* orthorhombic Al4Zn2Ce2SiGe (space group No. 38): PET-OMat-S (machine-learned potential) (remark: without LO-TO splitting) highest zone-center phonon frequency 331 cm⁻¹
* tetragonal Rh2CaP2 (space group No. 139): LDA (remark: without LO-TO splitting) highest zone-center phonon frequency 451 cm⁻¹
* IrCoNi2Si2 (space group P4mm), on the lattice of IrPdNi2Si2: HSE06 (remark: without LO-TO splitting) highest zone-center phonon frequency 452 cm⁻¹
* monoclinic CuAg2SiSSe3 (space group No. 8): r²SCAN (remark: without LO-TO splitting) highest zone-center phonon frequency 462 cm⁻¹